First-principles data

trigonal Al1 Mn2 Si2 (P$\bar{3}$m1, no. 164)
functional: DFT (PBEsol)
remark: not the ground state
elastic constant C$_{13}$: 35.58 GPa
elastic constant C$_{33}$: 436.1 GPa
elastic constant C$_{44}$: 18.56 GPa
maximum site-projected spin moment: 1.740 μ_B
Poisson's ratio (Voigt–Reuss–Hill average): 0.325
v$_{L}$ (polycrystal): 6.138 km s⁻¹

NbO2F (Cc)
functional: DFT-LDA
remark: without LO-TO splitting
highest optical phonon frequency at Γ: 985 cm-1

tetragonal Al2 Fe3 Ga1 (P4/mmm, no. 123), biaxially strained by -2.4% in the (001) plane
functional: v2-sregTM
magnetic moment per atom: 0.35 μ_B/atom

trigonal Al5 Ru1 (P$\bar{3}$m1, no. 164)
functional: PET-OMat-S (machine-learned potential)
modulus of rigidity (Hill average): 37.31 GPa
polycrystalline Young's modulus (Hill): 99.36 GPa
elastic constant C$_{11}$: 149.2 GPa
elastic constant C$_{12}$: 66.09 GPa
elastic constant C$_{13}$: 72.78 GPa
elastic constant C$_{33}$: 164.5 GPa